First-principles data

Y4PdAl12 in Im-3m by DFT (r2SCAN) => DOS at EF 0.25 per eV per atom